## RbCuMnN2 (P-4m2), at p = 1.5 GPa
PBE results
N(E) within ~0.2 eV of E_F: 0.402 states/eV per atom
electron spin polarization in an energy window around E_F: 85.26 %
highest spin moment of any atom: 2.622 μB

## Ni2AgGe (Fm-3m)
RPBE results
N(E) within ~0.2 eV of E_F: 0.662 states/eV per atom
average band velocity magnitude at E_F: 5.035 10⁵ m/s

## alpha-tin, under uniaxial strain of +1.6% in the [001] direction
PBE results
N(E) within ~0.2 eV of E_F: 0.090 states/eV per atom

## ZrNiGe2Si2 (F222)
LDA results
N(E) within ~0.2 eV of E_F: 0.556 states/eV per atom

## CePtIn (P-62m), +0.5% biaxial strain in the (0001) plane
RPBE+SOC results
N(E) within ~0.2 eV of E_F: 1.663 states/eV per atom

## CrBr2 (chromium dibromide) (P42/mnm), at p = 3 GPa
rVV10 results
N(E) within ~0.2 eV of E_F: 0.316 states/eV per atom
electron spin polarization in an energy window around E_F: 100 %
highest spin moment of any atom: 3.527 μB
enthalpy relative to the C2/m phase: 3.86 meV per atom

## Ti2MoN3 (P-3m1), at p = 20 GPa
PBE results
N(E) within ~0.2 eV of E_F: 0.467 states/eV per atom

## TaWTe4, two-dimensional (2D) nanosheet
WC results
N(E) within ~0.2 eV of E_F: 0.667 states/eV per atom